Computed values

IrLa2 (space group P42/mnm); r2SCAN; mean Bader charge (La) 1.15 e; mean Bader charge (Ir) -2.30 e
C2H12F5N6Sb (space group C2/m); r2SCAN+rVV10; mean electron mass 1.30 electron masses
CaTlSeCl (space group R3m); r2SCAN+rVV10; computed least direct gap with spin-orbit coupling 2.96 eV
Zn3Mg (space group R-3m); r2SCAN; width of hyperbolic range 0.00 eV; mean interband ε2 from 800 to 2500 nm 65